crystal  system  functional  average Bader charge of Li [e]  average Bader charge of Zr [e]  average Bader charge of O [e]
P21/c monoclinic phase of ZrO2 with Li dopants at 6.25% of cation sites and charge-neutralizing O vacancies at 4.69% of sites  stress-free, one quasi-random Zr30Li2O61 cell  r2SCAN+rVV10  0.91  2.67  -1.34